r²SCAN run on amorphous oxide of In and Zn in the atomic ratio 1:5, Zn atom (bonded to 4 O; to 5 O without the defect; 3.19 Å from the defect) at an O vacancy (charge 0; the missing O was bonded to 1 In and 3 Zn; nearest metals Zn at 1.7 Å, In at 1.8 Å, Zn at 2.1 Å, Zn at 2.2 Å and Zn at 3.2 Å) (remark: not checked against measurements; a learned potential made the glass; includes a lasting rearrangement of the glass; with the core hole its sign may differ) finished: Zn 1s XPS binding energy shift (initial-state approximation) referenced to the mean of all Zn sites in the defect-free film = 0.71 eV, initial-state contribution to the Zn 1s binding energy shift, referenced to the same atom with no defect present = 0.74 eV
r²SCAN run on amorphous oxide of Ga and Zn in the atomic ratio 1:2, Zn atom (bonded to 4 O; 3.71 Å from the defect) at an O vacancy holding one H (charge -1; as H on metal; the missing O was bonded to 1 Ga and 3 Zn; nearest metals Zn at 1.7 Å, Ga at 1.9 Å, Zn at 1.9 Å, Zn at 2.0 Å and Zn at 3.5 Å) (remark: not checked against measurements; a learned potential made the glass; it may ionize in a larger cell; metals trap two of the electrons, and in HSE06 such forms are almost never as stable as charge +1; without the cell's charged background, about 0.2 eV higher per unit of positive charge; with the core hole its sign may differ) finished: Zn 1s XPS binding energy shift (initial-state approximation) referenced to the mean of all Zn sites in the defect-free film = -0.16 eV, initial-state contribution to the Zn 1s binding energy shift, referenced to the same atom with no defect present = 0.00 eV
r²SCAN run on a-InGaZnO (In:Ga:Zn = 1:3:6), Zn atom (bonded to 4 O; 3.47 Å from the defect) at interstitial H (charge -1; as a hydroxyl; nearest metals Zn at 2.5 Å, Ga at 2.5 Å, Zn at 2.5 Å, Ga at 2.7 Å and Zn at 3.0 Å) (remark: not checked against measurements; a learned potential made the glass; metals trap two of the electrons, and in HSE06 such forms are almost never as stable as charge +1; includes a lasting rearrangement of the glass; without the cell's charged background, about 0.2 eV higher per unit of positive charge; with the core hole its sign may differ) finished: Zn 1s XPS binding energy shift (initial-state approximation) referenced to the mean of all Zn sites in the defect-free film = 0.04 eV, initial-state contribution to the Zn 1s binding energy shift, referenced to the same atom with no defect present = 0.26 eV
r²SCAN run on amorphous Ga-Zn oxide (Ga:Zn = 1:5), Zn atom (bonded to 4 O; 3.90 Å from the defect) at interstitial H (charge -1; as a hydroxyl; nearest metals Zn at 2.4 Å, Zn at 2.5 Å, Zn at 2.6 Å, Zn at 2.6 Å and Zn at 2.8 Å) (remark: not checked against measurements; a learned potential made the glass; it may ionize in a larger cell; metals trap two of the electrons, and in HSE06 such forms are almost never as stable as charge +1; includes a lasting rearrangement of the glass; without the cell's charged background, about 0.2 eV higher per unit of positive charge; with the core hole its sign may differ) finished: Zn 1s XPS binding energy shift (initial-state approximation) referenced to the mean of all Zn sites in the defect-free film = 0.18 eV, initial-state contribution to the Zn 1s binding energy shift, referenced to the same atom with no defect present = 0.35 eV
r²SCAN run on a-InGaZnO (In:Ga:Zn = 1:1:2), Zn atom (bonded to 4 O; 2.52 Å from the defect) at an O vacancy holding one H (charge -1; as H on metal; the missing O was bonded to 2 Ga and 1 Zn; nearest metals Ga at 1.5 Å, Ga at 1.7 Å, Zn at 2.1 Å, Zn at 3.2 Å and Zn at 3.4 Å) (remark: not checked against measurements; a learned potential made the glass; metals trap two of the electrons, and in HSE06 such forms are almost never as stable as charge +1; without the cell's charged background, about 0.2 eV higher per unit of positive charge; with the core hole its sign may differ) finished: Zn 1s XPS binding energy shift (initial-state approximation) referenced to the mean of all Zn sites in the defect-free film = -0.01 eV, initial-state contribution to the Zn 1s binding energy shift, referenced to the same atom with no defect present = -0.03 eV
r²SCAN run on a-InGaZnO (In:Ga:Zn = 2:1:3), Zn atom (bonded to 5 O; 3.46 Å from the defect) at an O vacancy (charge 0; the missing O was bonded to 2 In and 1 Zn; nearest metals Zn at 1.3 Å, In at 2.1 Å, In at 2.2 Å, Ga at 2.9 Å and Ga at 3.0 Å) (remark: not checked against measurements; a learned potential made the glass; with the core hole its sign may differ) finished: Zn 1s XPS binding energy shift (initial-state approximation) referenced to the mean of all Zn sites in the defect-free film = -0.24 eV, initial-state contribution to the Zn 1s binding energy shift, referenced to the same atom with no defect present = 0.05 eV
r²SCAN run on a-InGaZnO (In:Ga:Zn = 1:1:4), Zn atom (bonded to 3 O and 1 H; to 4 O without the defect; 1.84 Å from the defect) at an O vacancy holding two H (charge 0; as two H on metals; the missing O was bonded to 1 In, 1 Ga and 2 Zn; nearest metals Ga at 1.8 Å, Zn at 2.1 Å, In at 2.4 Å, Zn at 2.6 Å and Ga at 3.3 Å) (remark: not checked against measurements; a learned potential made the glass; with the core hole its sign may differ) finished: Zn 1s XPS binding energy shift (initial-state approximation) referenced to the mean of all Zn sites in the defect-free film = 0.76 eV, initial-state contribution to the Zn 1s binding energy shift, referenced to the same atom with no defect present = 0.72 eV
r²SCAN run on amorphous In-Zn oxide (In:Zn = 1:3), Zn atom (bonded to 4 O and 1 H; to 4 O without the defect; 2.24 Å from the defect) at interstitial H (charge -1; as H on metal; nearest metals Zn at 1.7 Å, In at 1.9 Å, Zn at 2.2 Å, In at 2.5 Å and Zn at 2.9 Å) (remark: not checked against measurements; a learned potential made the glass; usually not the lowest form at this charge; without the cell's charged background, about 0.2 eV higher per unit of positive charge; with the core hole its sign may differ) finished: Zn 1s XPS binding energy shift (initial-state approximation) referenced to the mean of all Zn sites in the defect-free film = -0.41 eV, initial-state contribution to the Zn 1s binding energy shift, referenced to the same atom with no defect present = -0.10 eV
r²SCAN run on a-InGaZnO (In:Ga:Zn = 1:2:1), Zn atom (bonded to 4 O; 3.97 Å from the defect) at interstitial H (charge +1; as a hydroxyl; nearest metals Zn at 2.3 Å, In at 2.4 Å, Ga at 2.6 Å, In at 2.6 Å and Ga at 2.8 Å) (remark: not checked against measurements; a learned potential made the glass; without the cell's charged background, about 0.2 eV higher per unit of positive charge; with the core hole its sign may differ) finished: Zn 1s XPS binding energy shift (initial-state approximation) referenced to the mean of all Zn sites in the defect-free film = 0.20 eV, initial-state contribution to the Zn 1s binding energy shift, referenced to the same atom with no defect present = 0.09 eV
r²SCAN run on amorphous In-Ga-Zn oxide (In:Ga:Zn = 1:4:1), Zn atom (bonded to 5 O; to 4 O without the defect; 3.08 Å from the defect) at an O vacancy with one H 2.6 Å away (charge -1; as H on metal; the missing O was bonded to 1 In and 2 Ga; the metals nearest to the vacant site are Ga at 1.4 Å, In at 1.9 Å, Ga at 2.1 Å, Zn at 3.1 Å and Ga at 3.4 Å) (remark: not checked against measurements; a learned potential made the glass; metals trap two of the electrons, and in HSE06 such forms are almost never as stable as charge +1; without the cell's charged background, about 0.2 eV higher per unit of positive charge; with the core hole its sign may differ) finished: Zn 1s XPS binding energy shift (initial-state approximation) referenced to the mean of all Zn sites in the defect-free film = -0.11 eV, initial-state contribution to the Zn 1s binding energy shift, referenced to the same atom with no defect present = -0.20 eV
r²SCAN run on amorphous InGaZnO4 of low density (4.75 g/cm³), Zn atom (bonded to 4 O; 2.40 Å from the defect) at two interstitial H from a split H2 (charge 0; as one H on metal and a hydroxyl; the metals nearest to either H are In at 1.7 Å, Zn at 2.4 Å, Zn at 2.4 Å, In at 2.8 Å and Zn at 3.4 Å) (remark: not checked against measurements; a learned potential made the glass; the structure isn't a minimum in HSE06; with the core hole its sign may differ) finished: Zn 1s XPS binding energy shift (initial-state approximation) referenced to the mean of all Zn sites in the defect-free film = 0.72 eV, initial-state contribution to the Zn 1s binding energy shift, referenced to the same atom with no defect present = 0.46 eV
r²SCAN run on amorphous oxide of Ga and Zn in the atomic ratio 1:1, Zn atom (bonded to 4 O; 3.28 Å from the defect) at an O vacancy with one H 3.9 Å away (charge -1; as H on metal; the missing O was bonded to 3 Ga; the metals nearest to the vacant site are Ga at 1.3 Å, Ga at 1.5 Å, Zn at 1.8 Å, Zn at 3.2 Å and Zn at 3.3 Å) (remark: not checked against measurements; a learned potential made the glass; metals trap two of the electrons; without the cell's charged background, about 0.2 eV higher per unit of positive charge; with the core hole its sign may differ) finished: Zn 1s XPS binding energy shift (initial-state approximation) referenced to the mean of all Zn sites in the defect-free film = -0.40 eV, initial-state contribution to the Zn 1s binding energy shift, referenced to the same atom with no defect present = -0.05 eV
r²SCAN run on amorphous oxide of In and Zn in the atomic ratio 1:2, Zn atom (neighbours O at 1.94, 2.02, 2.03, 2.06 and 2.29 Å; nearest metal Zn at 2.97 Å; 2.92 Å from the defect) at interstitial H (charge +1; as a hydroxyl; nearest metals Zn at 2.3 Å, Zn at 2.5 Å, In at 2.7 Å, In at 2.7 Å and In at 2.7 Å) (remark: not checked against measurements; a learned potential made the glass; without the cell's charged background, about 0.2 eV higher per unit of positive charge; with the core hole its sign may differ) finished: Zn 1s XPS binding energy shift (initial-state approximation) referenced to the mean of all Zn sites in the defect-free film = -0.25 eV, initial-state contribution to the Zn 1s binding energy shift, referenced to the same atom with no defect present = 0.31 eV
r²SCAN run on amorphous oxide of In and Zn in the atomic ratio 2:1, Zn atom (neighbours O at 1.95, 2.04, 2.05, 2.11 and 2.45 Å; H at 1.97 Å; nearest metal Zn at 2.72 Å; 1.97 Å from the defect) at interstitial H (charge -1; as H on metal; nearest metals Zn at 2.0 Å, In at 2.0 Å, Zn at 2.0 Å, Zn at 2.3 Å and Zn at 3.1 Å) (remark: not checked against measurements; a learned potential made the glass; it may ionize in a larger cell; usually not the lowest form at this charge; without the cell's charged background, about 0.2 eV higher per unit of positive charge; with the core hole its sign may differ) finished: Zn 1s XPS binding energy shift (initial-state approximation) referenced to the mean of all Zn sites in the defect-free film = -0.09 eV, initial-state contribution to the Zn 1s binding energy shift, referenced to the same atom with no defect present = -0.10 eV
r²SCAN run on amorphous oxide of Ga and Zn in the atomic ratio 2:1, Zn atom (bonded to 4 O; 3.48 Å from the defect) at an O vacancy holding one H (charge +1; as H on metal; the missing O was bonded to 2 Ga and 2 Zn; nearest metals Ga at 2.2 Å, Zn at 2.4 Å, Ga at 2.4 Å, Zn at 2.6 Å and Ga at 3.5 Å) (remark: not checked against measurements; a learned potential made the glass; without the cell's charged background, about 0.2 eV higher per unit of positive charge; with the core hole its sign may differ) finished: Zn 1s XPS binding energy shift (initial-state approximation) referenced to the mean of all Zn sites in the defect-free film = 0.10 eV, initial-state contribution to the Zn 1s binding energy shift, referenced to the same atom with no defect present = 0.37 eV
r²SCAN run on amorphous In-Ga-Zn oxide (In:Ga:Zn = 2:3:1), Zn atom (bonded to 4 O; 2.52 Å from the defect) at interstitial H (charge +1; as a hydroxyl; nearest metals Ga at 2.3 Å, Zn at 2.5 Å, In at 2.6 Å, Ga at 3.0 Å and In at 3.2 Å) (remark: not checked against measurements; a learned potential made the glass; without the cell's charged background, about 0.2 eV higher per unit of positive charge; with the core hole its sign may differ) finished: Zn 1s XPS binding energy shift (initial-state approximation) referenced to the mean of all Zn sites in the defect-free film = -0.04 eV, initial-state contribution to the Zn 1s binding energy shift, referenced to the same atom with no defect present = 0.03 eV
r²SCAN run on amorphous In-Ga-Zn oxide (In:Ga:Zn = 3:1:2), Zn atom (bonded to 4 O; 3.19 Å from the defect) at an O vacancy (charge +2; the missing O was bonded to 2 In, 1 Ga and 1 Zn; nearest metals In at 2.0 Å, Ga at 2.1 Å, In at 2.6 Å, Zn at 2.8 Å and Zn at 3.2 Å) (remark: not checked against measurements; a learned potential made the glass; includes a lasting rearrangement of the glass; without the cell's charged background, about 0.2 eV higher per unit of positive charge; with the core hole its sign may differ) finished: Zn 1s XPS binding energy shift (initial-state approximation) referenced to the mean of all Zn sites in the defect-free film = -0.14 eV, initial-state contribution to the Zn 1s binding energy shift, referenced to the same atom with no defect present = 0.06 eV
r²SCAN run on a-InGaZnO (In:Ga:Zn = 2:1:2), Zn atom (neighbours O at 1.93, 1.96 and 2.05 Å; H at 1.64 Å; nearest metal In at 2.91 Å; 1.64 Å from the defect) at an O vacancy holding two H (charge 0; as two H on metals; the missing O was bonded to 3 In and 1 Zn; nearest metals In at 2.0 Å, Zn at 2.1 Å, In at 2.2 Å, In at 2.3 Å and Zn at 3.6 Å) (remark: not checked against measurements; a learned potential made the glass; with the core hole its sign may differ) finished: Zn 1s XPS binding energy shift (initial-state approximation) referenced to the mean of all Zn sites in the defect-free film = 0.66 eV, initial-state contribution to the Zn 1s binding energy shift, referenced to the same atom with no defect present = 0.49 eV
r²SCAN run on a-InGaZnO (In:Ga:Zn = 2:1:1), Zn atom (neighbours O at 1.90, 1.92, 2.04 and 2.20 Å; nearest metal Zn at 2.90 Å; 3.39 Å from the defect) at an O vacancy (charge +2; the missing O was bonded to 1 In, 2 Ga and 1 Zn; nearest metals Ga at 2.1 Å, Ga at 2.3 Å, In at 2.7 Å, Ga at 3.0 Å and Zn at 3.0 Å) (remark: not checked against measurements; a learned potential made the glass; includes a lasting rearrangement of the glass; without the cell's charged background, about 0.2 eV higher per unit of positive charge; with the core hole its sign may differ) finished: Zn 1s XPS binding energy shift (initial-state approximation) referenced to the mean of all Zn sites in the defect-free film = 0.47 eV, initial-state contribution to the Zn 1s binding energy shift, referenced to the same atom with no defect present = 0.40 eV
r²SCAN run on a-InGaZnO (In:Ga:Zn = 5:1:6), Zn atom (bonded to 3 O and 1 H; to 3 O without the defect; 2.08 Å from the defect) at an O vacancy holding two H (charge 0; as two H on metals; the missing O was bonded to 4 Zn; nearest metals Zn at 1.9 Å, Zn at 1.9 Å, Zn at 1.9 Å, Zn at 2.2 Å and Ga at 3.5 Å) (remark: not checked against measurements; a learned potential made the glass; with the core hole its sign may differ) finished: Zn 1s XPS binding energy shift (initial-state approximation) referenced to the mean of all Zn sites in the defect-free film = 0.46 eV, initial-state contribution to the Zn 1s binding energy shift, referenced to the same atom with no defect present = -0.38 eV
r²SCAN run on a-InGaZnO (In:Ga:Zn = 3:2:1), Zn atom (bonded to 5 O; 3.92 Å from the defect) at an O vacancy (charge 0; the missing O was bonded to 1 In, 2 Ga and 1 Zn; nearest metals Ga at 1.8 Å, In at 1.8 Å, Zn at 2.5 Å, Ga at 2.5 Å and Ga at 3.5 Å) (remark: not checked against measurements; a learned potential made the glass; with the core hole its sign may differ) finished: Zn 1s XPS binding energy shift (initial-state approximation) referenced to the mean of all Zn sites in the defect-free film = 0.01 eV, initial-state contribution to the Zn 1s binding energy shift, referenced to the same atom with no defect present = 0.03 eV